{"formula": "B-Nb₂O₅", "sg": "C2/c", "case": "As_O, 8f Wyckoff site, 2 Nb neighbours, mean distance 1.94 Å", "xc": "hybrid DFT (HSE06)", "remark": "a lower state may be missing; an unsure finite-size correction; the host's gap is unsure; not checked against measurements", "trap level Et − Ev (5+/3+) [eV]": 3.15, "trap depth Ec − Et (5+/3+) [eV]": 1.02}
{"formula": "single nitrogen atom adsorbed on a suspended InSe monolayer", "xc": "dielectric-dependent range-separated hybrid r2SCAN", "remark": "the same atoms are lower as another defect; such values missed their lab check", "trap level Et − Ev (+/0) [eV]": 0.88, "trap depth Ec − Et (+/0) [eV]": 2.30, "vacuum-referenced (+1/0) charge transition level [eV]": -6.07, "trap level Et − Ev (0/-) [eV]": 2.62, "trap depth Ec − Et (0/-) [eV]": 0.56, "vacuum-referenced (0/-1) charge transition level [eV]": -4.33}
{"formula": "HfSiO4", "sg": "I41/amd", "case": "P on O's site", "xc": "G₀W₀@r2SCAN + r2SCAN relaxation energies", "remark": "an unsure finite-size correction; the host's gap may be too narrow; not converged with the cell's size; not checked against measurements", "trap level Et − Ev (5+/3+) [eV]": 3.11, "trap level Et − Ev (3+/+) [eV]": 3.22}
{"formula": "monoclinic ordered Hf₀.₅Zr₀.₅O₂", "sg": "P2₁", "case": "In_Zr, alloy with an ordered atomic arrangement", "xc": "r2SCAN with HSE06 band edges + a polaron self-interaction correction", "remark": "a charge may not be stable; the host's gap may be too narrow; the carriers probably lie mostly on the host's atoms; this method missed its lab check", "trap level Et − Ev (0/-) [eV]": 0.84, "trap depth Ec − Et (0/-) [eV]": 4.86}
{"formula": "4H-SiC", "sg": "P6₃mc", "case": "Auᵢ, lowest formation energy configuration for each q", "xc": "hybrid DFT (HSE06)", "remark": "not checked against measurements", "trap level Et − Ev (+/-) [eV]": 2.25, "linear pressure coefficient of ε(+1/-1) − E_VBM [meV/GPa]": 11, "∂(E_CBM − ε(+1/-1))/∂P [meV/GPa]": -8}
{"formula": "Ti on W's site beside a vacancy of S in free-standing monolayer 2H-WS2", "xc": "hybrid DFT (HSE06)", "remark": "such values missed their lab check", "trap level Et − Ev (0/-) [eV]": 0.87, "trap depth Ec − Et (0/-) [eV]": 1.50, "vacuum-referenced (0/-1) charge transition level [eV]": -5.25, "trap level Et − Ev (-/2-) [eV]": 1.95, "trap depth Ec − Et (-/2-) [eV]": 0.41, "vacuum-referenced (-1/-2) charge transition level [eV]": -4.16}
{"formula": "copper interstitial in hydrogenated silicon nitride glass (SiN:H), 20 at.% hydrogen", "case": "average of the lowest-energy sites of the cells", "xc": "PBEsol on r2SCAN geometries", "remark": "not checked against measurements; the glass is a bond-switching model; the guest binds to a flaw of the glass in some cells; inside a band", "trap level Et − Ev (2+/+) [eV]": -0.23}
{"formula": "B20 RuSi", "case": "Sb_Si", "xc": "hybrid DFT (HSE06)", "remark": "an unsure finite-size correction; a level near a band edge may be too shallow; spin-orbit coupling matters here, and is left out; a less sure level; this method missed its lab check", "trap level Et − Ev (+/0) [eV]": 0.42, "trap depth Ec − Et (+/0) [eV]": 0.33}
{"formula": "P on Te's site in free-standing monolayer GaTe", "xc": "r2SCAN+rVV10", "remark": "such values missed their lab check", "trap level Et − Ev (+/0) [eV]": -0.14, "trap depth Ec − Et (+/0) [eV]": 1.98, "vacuum-referenced (+1/0) charge transition level [eV]": -5.67, "trap level Et − Ev (0/-) [eV]": 0.74, "trap depth Ec − Et (0/-) [eV]": 1.11, "vacuum-referenced (0/-1) charge transition level [eV]": -4.80}
{"formula": "an adatom of Au on free-standing monolayer SnSe (puckered)", "xc": "r2SCAN+rVV10 + SOC", "remark": "one charge is never the lowest in HSE06 (negative U); such values missed their lab check", "trap level Et − Ev (+/0) [eV]": 0.89, "trap depth Ec − Et (+/0) [eV]": 0.41, "vacuum-referenced (+1/0) charge transition level [eV]": -3.75, "trap level Et − Ev (0/-) [eV]": 0.74, "trap depth Ec − Et (0/-) [eV]": 0.56, "vacuum-referenced (0/-1) charge transition level [eV]": -3.90}
{"formula": "low quartz (SiO₂)", "case": "Ir_Si, lowest formation energy configuration for each q", "xc": "hybrid DFT (HSE06)", "remark": "not checked against measurements", "trap level Et − Ev (0/-) [eV]": 4.48, "linear pressure coefficient of ε(0/-1) − E_VBM [meV/GPa]": -134, "∂(E_CBM − ε(0/-1))/∂P [meV/GPa]": 239}
{"formula": "Ru_i in amorphous GeSe₂", "case": "average of the lowest-energy sites of the cells", "xc": "PBEsol on r2SCAN geometries", "remark": "not checked against measurements; a learned potential made the glass; the guest binds to a flaw of the glass in some cells; charge or spin leaves the guest in some cells; inside a band", "trap level Et − Ev (3+/2+) [eV]": -0.75}
{"formula": "Cl on S's site in free-standing monolayer MoS2 (2H) under 4% biaxial tension", "xc": "hybrid DFT (HSE06)", "remark": "depends on the cell's size; such values missed their lab check", "trap level Et − Ev (+/0) [eV]": 0.76, "trap depth Ec − Et (+/0) [eV]": 0.52, "vacuum-referenced (+1/0) charge transition level [eV]": -5.39}
{"formula": "α-Si₃N₄", "case": "Bi_Si, at the 6c position, 4 × N at ⟨d⟩ = 1.74 Å", "xc": "hybrid DFT (HSE06)", "remark": "spin-orbit coupling matters here, and is left out; the host's gap may be too narrow; this method missed its lab check", "trap level Et − Ev (+/-) [eV]": 2.15, "trap depth Ec − Et (+/-) [eV]": 3.98, "trap level Et − Ev (-/3-) [eV]": 5.36, "trap depth Ec − Et (-/3-) [eV]": 0.78}
{"formula": "2H-AlN", "case": "nearest-neighbor Zr_Al–V_Al pair, lowest formation energy configuration for each q", "xc": "DD-r2SCAN", "remark": "not checked against measurements", "trap level Et − Ev (-/2-) [eV]": 3.05, "linear pressure coefficient of ε(-1/-2) − E_VBM [meV/GPa]": 4, "∂(E_CBM − ε(-1/-2))/∂P [meV/GPa]": 40}
{"formula": "monoclinic HfO₂", "sg": "P2₁/c", "case": "Mg_Hf, lowest formation energy configuration for each q", "xc": "DFT (r2SCAN)", "remark": "not checked against measurements", "trap level Et − Ev (0/2-) [eV]": 0.48, "linear pressure coefficient of ε(0/-2) − E_VBM [meV/GPa]": 7, "∂(E_CBM − ε(0/-2))/∂P [meV/GPa]": -2}